First-principles data

We ran HSE06 on a nearest-neighbor Na_Mg–Na_Mg pair in MgO (most favourable atomic arrangement for each defect charge) (remark: the supercell may bias an open shell's anisotropy; not checked against measurements) and found that its lowest (most negative or least positive) strain derivative of the formation energy among defect orientations, (001) biaxial tension, charge state -1, Fermi level at the valence band maximum is -171 meV/%, its maximum dE_f/dε over defect orientations for biaxial tensile strain in the (001) plane, q = -1, EF at the VBM is -150 meV/%, its dE_f/dε for uniaxial stress ∥ [110] (ε > 0 in tension, q = -1, EF = E_VBM, min. over orientations) is -96 meV/% and its max. dE_f/dε over orientations (uniaxial stress ∥ [110], tensile ε > 0, q = -1, EF = E_VBM) is -47 meV/%.
We ran RPBE ΔSCF on r2SCAN+rVV10 geometries on a Si atom (in SiH; bonded to H, and to 4 Ta of the surface) of reacted SiH4 (split into SiH (on Ta) and 3 × H (on Ta)) on bare Ta(110) surface (adsorbate coverage of 0.81 per nm²) (remark: its lab check passed, but had no case like this; other products may be lower) and found that its BE(Si 2p3/2) relative to the Fermi edge with single-line experimental calibration is 98.36 eV.
When the reaction I(g) → I(surface) on I/Rh(111) with 8.0 I atoms nm⁻² adsorbed on the originally clean surface (lateral cell area of 0.75 nm²) is calculated with RPBE//r2SCAN+rVV10 (remark: r2SCAN+rVV10 missed its lab check; r2SCAN+rVV10's magnetism here may be an artefact), the average ΔE of reaction over the coverage range from zero to the present coverage is -1.72 eV.
We ran PBEsol ΔSCF on r2SCAN+rVV10 geometries on a surface O atom (bonded to 2 La, and to Mo of the adsorbate; 1.0 Å above the adsorbate-free surface's top heavy atom) beside intact adsorbed MoF6 on bare hexagonal La2O3(0001) (coverage 0.83 per nm²) (remark: its lab check passed, but had no case like this; partly dissociated, with a bond stretched by over 18%; the substrate's O line converged slowly; at best metastable, as a reacted form is lower; a bond of the surface opens; a little less sure, as it converged slowly) and found that its O 1s binding energy shift relative to the substrate peak is 2.68 eV.
We ran r2SCAN+rVV10 on the reaction B-O + HCl → B-Cl + H-O of one molecule with one B-O bond in borosilicate glass with an atomic ratio B:Si = 4:15 (modeled as Si30B8O72) (one B–O site (1.37 Å) chosen for a low transition state, B attacked and bonded to 3 O, O leaving and bonded to 1 B and 1 Si at 130° to the bond, measured in the product) (remark: the glass is a bond-switching model; the attacked bond doesn't fully break) and found that its net atomic charge on the attacked B (Bader) is 2.35 e, its AIM charge on the departing oxygen atom is -1.50 e, its partial charge (Bader) on the molecule's Cl is -0.73 e and its AIM charge on the hydrogen atom being transferred is 0.69 e.
When an O atom (neighbours Zn at 1.89 Å (which has 5 O), Zn at 1.98 Å (2 O), Zn at 2.01 Å (5 O), In at 2.16 Å (6 O); 3.8 Å from the defect) at an O vacancy holding one H (charge -1; as H on metal; the missing O was bonded to 5 Zn; nearest metals Zn at 1.8 Å, Zn at 1.9 Å, Zn at 2.1 Å, Zn at 2.2 Å and Zn at 2.3 Å) in In-Zn-O in the amorphous phase (In:Zn at. ratio 1:2) is calculated with LAK on r2SCAN geometries (remark: such values missed their lab check; a learned potential made the glass; it may ionize in a larger cell; metals trap two of the electrons, and in HSE06 such forms are almost never as stable as charge +1), the nuclear quadrupole coupling constant C_Q of ¹⁷O is -1.43 MHz and the EFG asymmetry parameter η is 0.28.
When the TiN(100) surface carrying 5.6 adsorbed iodine atoms per nm², with no adsorbates beforehand (lateral cell area of 0.71 nm²) is calculated with r2SCAN+rVV10, the back-bond scission count per cell is 0.
We ran r²SCAN on GaSb (space group F-43m) doped with 2.7×10²⁰ cm⁻³ Se occupying 1.56% of the Sb sublattice (neutral dopants in a periodic supercell, lattice constants fixed at the undoped r2SCAN+rVV10 values, without SOC) (remark: not checked against measurements) and found that its undoped-host L-valley offset EL − Ec is 0.194 eV, its doping-induced change in the conduction valley offset EL − Ec is 0.209 eV and its energy of the Δ valley (0.81 of the way from Γ to X) above the conduction band minimum in the undoped host is 0.558 eV.
When the nearest metal to an H on metal at an O vacancy holding one H (charge -1; with two electrons trapped on metals) in amorphous In-Ga oxide (In:Ga = 1:2) is calculated with HSE06 ΔSCF on r2SCAN geometries (remark: not checked against measurements; a learned potential made the glass; some sites may ionize in a larger cell; some sites aren't minima in HSE06; some sites include a lasting rearrangement of the glass; most sites are probably less stable than at charge +1), the 1σ spread of the Ga 2p core-level binding-energy shift over 21 sites where that atom is Ga is 0.25 eV.
We ran r²SCAN on an ordered alloy with aluminum at a site fraction x = 1/16 on the tungsten sublattice of W (Im-3m) (uncharged W15Al ordered cell, symmetry Pm-3m, pulled along [100] under uniaxial stress) (remark: not checked against measurements; earlier instabilities weren't tested) and found that its theoretical tensile strength, taken at the first true-stress peak is 27.6 GPa, its engineering tensile strain at peak stress is 15 % and its change in ideal tensile strength relative to the pure host is -14.6 %.
When Ni on Ta's site in TaN (P-62m) (the lowest of the inequivalent sites) is calculated with PBEsol on r2SCAN geometries (remark: not checked against measurements; may not be converged with the cell's size), the dissolution energy of Ni with elemental bulk Ni and Ta as reference states is 3.56 eV.
We ran HSE06 on a Zn_i center in Ge (at the measured lattice, charge +1, spin 1/2, about Td symmetry, nucleus: Zn with 10 Ge at 2.56 to 2.88 Å, part of the defect and with the most spin) (remark: probably depends on the cell's size) and found that its ⁶⁷Zn electric quadrupole coupling e²qQ/h is 0.00 MHz, its local spin population from Voronoi analysis is 0.245 electrons, its s-orbital spin population in the atom's PAW sphere is 0.186 electrons, its p-orbital spin population in the atom's PAW sphere is 0.009 electrons and its d-projected spin magnetization within the atom's PAW sphere is -0.004 electrons.
We ran LAK ΔSCF on r2SCAN geometries on a Zn atom (with a share of the trapped electrons; neighbours O at 1.96 and 1.98 Å; nearest metal Zn at 2.53 Å; 1.5 Å from the defect) at an O vacancy (charge 0; the missing O was bonded to 4 Zn; nearest metals Zn at 1.2 Å, Zn at 1.5 Å, Zn at 2.6 Å, Zn at 3.0 Å and Zn at 3.0 Å) in In-Zn-O in the amorphous phase (In:Zn at. ratio 1:3) (remark: not checked against measurements; a learned potential made the glass; it may ionize in a larger cell; includes a lasting rearrangement of the glass) and found that its EB(Zn 2p) − ⟨EB(Zn 2p, defect-free film)⟩ is 0.06 eV.
When the gas-phase protolysis Al(CH3)3 + CH3SH → Al(CH3S)(CH3)2 + CH4 is calculated with ωB97M-V//ωB97X-D3(BJ), the heat of reaction ΔH at 298 K is -111.4 kJ mol⁻¹, the Gibbs free energy of the products relative to the reactants at 100 °C and 1 bar is -102.9 kJ mol⁻¹, the Gibbs free energy of the products relative to the reactants at 200 °C and 1 bar is -100.3 kJ mol⁻¹, the Gibbs free energy of the products relative to the reactants at 300 °C and 1 bar is -97.6 kJ mol⁻¹ and the Gibbs free energy of the products relative to the reactants at 400 °C and 1 bar is -94.8 kJ mol⁻¹.
When the reaction HCHO* → CH2* + O* on Ru(0001) precovered with 1.3 COD per nm² (1.59 nm² cell, cod: 1,5-cyclooctadiene) is calculated with harmonic transition-state theory on RPBE//rev-vdW-DF2 (remark: any barrier to entering the layer is left out), the decadic logarithm of the reactive sticking coefficient at 300 °C in the absence of blocking by the layer is -6.5.
When a (001)-oriented polar orthorhombic Hf0.5Zr0.5O2 film (space group Pca2_1) between two short-circuited TaN(110) electrodes (thickness: 8 cation planes, alloy: ordered, electrodes: TaN (B1) strained to the film, model: abrupt single-domain, P reference: cubic fluorite) is calculated with PBEsol on r2SCAN+rVV10 geometries (remark: not checked against measurements), the through-thickness electric field in the film (positive along P, negative against it) is -4.1 MV/cm.
We ran DD-PBE0 on HSE06 geometries on a nearest-neighbor V_N–Hf_Al pair in AlN (charge -1, spin 1/2, about C1 symmetry, nucleus: Al with 4 N at 1.87 to 1.90 Å, 5.28 Å from the atom with the most spin) (remark: the isotropic part lacks core polarization) and found that its ²⁷Al isotropic hyperfine coupling constant is 27.2 MHz and its axial part b of the aluminum-27 hyperfine interaction (A∥ = A_iso + 2b) is 1.94 MHz.
We ran r2SCAN with semicore states on a Ga atom (bonded to 4 O at 1.82 to 1.88 Å) in amorphous indium gallium zinc oxide with an atomic ratio of In:Ga:Zn = 3:1:1 (melt-quench model no. 6, without defects) (remark: such values missed their lab check; a learned potential made the glass) and found that its quadrupole interaction constant C_Q of the ⁷¹Ga nucleus is -12.1 MHz.
When a Ga atom (neighbours O at 1.84, 1.86 and 1.96 Å; nearest metal Zn at 2.74 Å; 1.85 Å from the defect) with the most spin in its sphere at an O vacancy holding one H (charge 0; as H on metal; the missing O was bonded to 2 Ga and 1 Zn; nearest metals Zn at 1.6 Å, Ga at 1.9 Å, Ga at 2.7 Å, Zn at 2.8 Å and Zn at 3.6 Å) in amorphous InGaZnO4 of low density (5.24 g/cm³) is calculated with LAK on r2SCAN geometries (remark: not checked against measurements; a learned potential made the glass; the isotropic part lacks core polarization; this form is never the stable one in HSE06), the isotropic average Tr(A)/3 of the ⁶⁹Ga hyperfine tensor is 2699 MHz, the smallest-magnitude principal value of the ⁶⁹Ga hyperfine tensor is 2614 MHz, the ⁶⁹Ga HFC tensor principal value of intermediate magnitude is 2616 MHz and the principal ⁶⁹Ga hyperfine coupling constant of largest magnitude is 2866 MHz.
We ran r²SCAN on the recoil ejection of SiCl from the surface of dimerized Si(100) (2×1) with a single Cl chemisorbed on every dimer atom (θ = 50° from the outward normal, φ random over open azimuths, SiCl kicked as a whole, 3 Si-Si surface bonds, Si 1.94 Å beneath the highest atom, 1.18 nm² cell, T = 0 K) (remark: this method missed its lab check on differences between elements' cohesive energies) and found that its E_removal (neutral SiCl to infinite separation, unrelaxed) is 6.23 eV.
When the gas-phase insertion Pt(MeCp)(CH3)3 + SiF2 → Pt(SiF2CH3)(MeCp)(CH3)2 is calculated with transition-state theory with Eckart tunneling on ωB97M-V//ωB97X-D3(BJ) (remark: this method missed its lab check on rates; a far lower saddle may exist; may be far slower at low pressure), the log₁₀ of the rate coefficient in cm³ molecule⁻¹ s⁻¹ at 100 °C in the high-pressure limit is -33.0, the log₁₀ of the rate coefficient in cm³ molecule⁻¹ s⁻¹ at 200 °C in the high-pressure limit is -29.2, the log₁₀ of the rate coefficient in cm³ molecule⁻¹ s⁻¹ at 300 °C in the high-pressure limit is -26.8 and the log₁₀ of the rate coefficient in cm³ molecule⁻¹ s⁻¹ at 400 °C in the high-pressure limit is -25.0.
We ran optB88-vdW//rev-vdW-DF2 on the reaction HfCpCl3* → Hf(cyclo[CCHCHCHCH])Cl3* + H* on Si-terminated HfSi(210) (axes b < c < a) (remark: the same calculation in rev-vdW-DF2 missed its lab check; the barrier may be too low, as DFT didn't follow the whole path) and found that its ETS − EIS, with the adsorbed reactant as initial state is 0.95 eV and its transition-state energy referenced to the vapor-phase reactant is -1.45 eV.
We ran ωB97M-V//ωB97X-D3(BJ) on the gas-phase dissociation SbH2(NHtBu)⁺ → SbH(NHtBu)⁺ + H (remark: not checked against measurements; the ion is at best metastable) and found that its 0 K dissociation energy is 1.58 eV.
When an ordered monolayer of the aminosilane C10H12F5NSi (O-H* + R-SiMe2(NMe2) → O-SiMe2R* + HNMe2, R = pentafluorophenyl) on α-quartz SiO2(0001) with 9.7 geminal silanols per nm² is calculated with r2SCAN+rVV10 on rev-vdW-DF2 geometries (remark: not checked against measurements; a small difference, which magnifies errors), the differential reaction energy per molecule from 1.95 to 2.44 molecules/nm² (negative = favorable) is 0.1 eV.